Computed values

At the harmonic transition-state theory on optB88-vdW//rev-vdW-DF2 level, the reaction Al(EtCp)(CH3)* → Al(CH3)* + (EtCp)* on Al/Ni-terminated NiAl(110) (remark: the same calculation in rev-vdW-DF2 missed its lab check on barriers) shows a log10 of the forward rate constant in s⁻¹ (200 °C) of 7.7, a log10 of the forward rate constant in s⁻¹ (300 °C) of 8.5, a log10 of the forward rate constant in s⁻¹ (400 °C) of 9.1 and a log10 of the backward rate constant in s⁻¹ (300 °C, per site at unit coverages) of 10.0.

According to rev-vdW-DF2, the ligand-dissociation step Ru(cyclo[CCH2CH2CHCHCH2CH2CH])(CO)3* ⟶ Ru(CO)3* + cyclo[CCH2CH2CHCHCH2CH2CH]* at the Ru(0001) surface (remark: this method puts whole depositions too far uphill; a ligand is bound by another atom than usual) has a reaction energy (each species adsorbed separately) of -0.38 eV.

According to r2SCAN+rVV10, the reaction Ru(tmm)(CO)3 → Ru(tmm)(CO)2* + CO* (Ru(tmm)(CO)3 = tricarbonyl(trimethylenemethane)ruthenium) at a full inhibitor layer of 3-hexyne (bound by hexyne → C6H9* + ½ H2; 3.4 per nm²) on clean W(110) (lateral cell area: 1.48 nm²) (remark: not checked against measurements) has a reaction energy (from the separated reactants to the adsorbed products) of -0.08 eV.

At the optB88-vdW//rev-vdW-DF2 level, the reaction Ni(CH2CHCH2)* → Ni(CH2CHCH)* + H* on Si-terminated NiSi2(111) (remark: this method puts whole depositions too far uphill) shows a reaction energy (each species adsorbed separately) of 0.86 eV.

At the optB88-vdW//r2SCAN+rVV10 level, the reaction SiMe2(NMe2)2 → SiMe2(NMe2)* + NMe2* (SiMe2(NMe2)2 = bis(dimethylamino)dimethylsilane) on bare TiN(100) (1.16 nm² cell) (remark: not checked against measurements) shows a reaction energy (from the separated reactants to the adsorbed products, with the surface annealed) of -1.42 eV.

At the r2SCAN level, F at the coincidence boundary between Mo (110) and hexagonal wurtzite AlN (000-1) terminated by N (interfacial solute density of one atom per 0.84 nm², 6:5 surface cells in coincidence at 19.5°, AlN side strained by 1.4% and -0.6%) (remark: not checked against measurements; an idealized interface, with no sites tried inside the AlN; a lower, rearranged form isn't counted; a lower, rearranged form on a fracture surface isn't counted) shows a free-surface segregation energy from a substitutional site in bulk Mo (negative if bound) (solute on the Mo fracture surface) of -5.25 eV.

At the optB88-vdW//rev-vdW-DF2 level, HCO adsorbed on the (100) face of CoSi terminated by both cobalt and silicon and already bearing 13.7 silicon adatoms per square nanometer (simulation cell of 1.17 nm² in the surface plane) (remark: the same calculation in rev-vdW-DF2 missed its lab check on clean surfaces; the surface itself rearranges) shows a formation energy (against CH4(g), H2O(g) and H2(g)) of 0.68 eV.

At the DD-RSH-CAM level, O_Sb in zinc-blende AlSb shows a distance from the O atom to its nearest neighbour, Al (charge +1) of 1.73 Å, a displacement of the O atom from the lattice site (charge +1) of 0.93 Å, a distance from the O atom to its nearest neighbour, Al (charge -1) of 1.87 Å, a displacement of the O atom from the lattice site (charge -1) of 0.87 Å, a distance from the O atom to its nearest neighbour, Al (charge -2) of 1.84 Å and a displacement of the O atom from the lattice site (charge -2) of 0.93 Å.

According to r2SCAN+rVV10//rev-vdW-DF2, the surface reaction CO2(ads) → CO(ads) + O(ads) on the Mo/N-terminated (001) plane of β-Mo2N (remark: the same calculation in rev-vdW-DF2 missed its lab check; the barrier may be too low, as DFT didn't follow the whole path) has an activation barrier from the adsorbed reactant of 0.66 eV and an energy of the transition state relative to the gas-phase reactant of -1.54 eV.

At the r2SCAN + Boltzmann transport with a constant relaxation time level, Ni2SbTe2 in No. 194 (geometry optimized at the r²SCAN level) (remark: this method missed its lab check on Hall coefficients for a constant mean free path; without dispersion, so weakly bound layers or chains may lie too far apart; a component's sign depends on the scattering that is assumed; so anisotropic that a polycrystal's value can lie far from the mean) shows an ordinary weak-field Hall coefficient at 295 K (negative if electron-like) (field along a) of 4.48 ×10⁻¹⁰ m³/C, an ordinary weak-field Hall coefficient at 295 K (negative if electron-like) (field along c) of 7.09 ×10⁻¹⁰ m³/C and an ordinary weak-field Hall coefficient at 295 K (negative if electron-like) (averaged over directions) of 5.35 ×10⁻¹⁰ m³/C.

At the r2SCAN+rVV10 level, a gain peak (mostly the antisymmetric C-H stretch of CH3 bonded to N) in the infrared difference spectrum (after less before, reacting groups only, field normal to the surface, 20 cm-1 line width) of the step N-H* + SiMe2(NMe2)2 → N-SiMe(NMe2)2* + CH4 on β-phase Si3N4 (0001) surface with areal densities of 6.0 NH2/nm² and 6.0 NH/nm² (lateral cell size 1.5 nm²) (remark: such values missed their lab check in r2SCAN+rVV10; the product may have lower forms) shows a harmonic wavenumber of 2989 cm-1.

According to rev-vdW-DF2 with spin-orbit coupling, monolayer Bi2Se3 on a polar monolayer of α-In2Se3 (1×1 on 1×1 cells, the polar layer strained to fit, as the polar layer's dipole switches from away from Bi2Se3 to toward it) (remark: not checked against measurements; rough, as the gap is nearly or fully closed) has a change in the mean electrostatic potential at Bi2Se3's atoms relative to the polar layer's of 0.870 V.

At the HSE06-D3(BJ)//r2SCAN+rVV10 with a ωB97M-V cluster correction level, the etch step (*Ge)SiF3 + *Ge-F → *Ge + *Ge + SiF4(g) (SiF4 leaving, with a neighbour's F; once the site has reacted with 2 F2) on Si0.5Ge0.5(100)-(2×1) with one F per dimer atom (initial Si site coordination: 3 F at 1.56/1.59/1.59 Å + 1 Ge at 2.36 Å, A_cell = 1.22 nm²) (remark: not checked against measurements; one random arrangement of the alloy) shows a reaction energy (to the adsorbed products, before desorption) of -0.47 eV.

At the r2SCAN-D4//rev-vdW-DF2 level, solid-phase Co(SiF3)(CO)4 (molecular crystal, space group Cmce, 4 formula units per primitive cell) (remark: the same calculation in rev-vdW-DF2 missed its lab check on differences between like compounds) shows a static sublimation energy (no vibrations) of 67.0 kJ/mol, a sublimation enthalpy at 298 K of 62.2 kJ/mol and a D4 dispersion part of the static sublimation energy of 38.5 kJ/mol.

According to r2SCAN on r2SCAN+rVV10 geometries, an N atom (bonded to N, and to Si and Ti of the surface) of intact adsorbed N2O on bare C54-TiSi2(001) (coverage 0.64 per nm²) (remark: the thin slab distorts; the surface is metastable, as it has a lower form; at best metastable, as a reacted form is lower) has a Bader charge of N (ground state) of -1.20 e, a Bader charge of N (with the core hole, counting its charge) of -1.06 e and an adsorbate's gain of Bader electrons with the core hole (which overstates the charge transfer) of 0.68.

According to HSE06 on r2SCAN geometries, an In atom (bonded to 5 O; to 6 O without the defect; 3.34 Å from the defect) at interstitial H (charge -1; as a hydroxyl; nearest metals Zn at 2.4 Å, Zn at 2.5 Å, Zn at 2.5 Å, Zn at 2.5 Å and Zn at 2.6 Å) in amorphous In-Zn oxide (In:Zn = 1:5) (remark: such values missed their lab check, which had only other elements; a learned potential made the glass; it may ionize in a larger cell; metals trap two of the electrons, and in HSE06 such forms are almost never as stable as charge +1) has a quadrupole coupling C_Q of ¹¹⁵In of 126 MHz.